Crystal, Case, Functional, Remark, ¹¹⁵In NQCC (C_Q) [MHz]
a-In-Zn-O (cation ratio In:Zn = 5:1), "In atom (bonded to 5 O; 3.41 Å from the defect) at interstitial H (charge -1; as a hydroxyl; nearest metals Zn at 2.4 Å, Zn at 2.4 Å, Zn at 2.5 Å, In at 2.5 Å and In at 3.1 Å)", HSE06 on r2SCAN geometries, "such values missed their lab check, which had only other elements; a learned potential made the glass; metals trap two of the electrons, and in HSE06 such forms are almost never as stable as charge +1; includes a lasting rearrangement of the glass", -250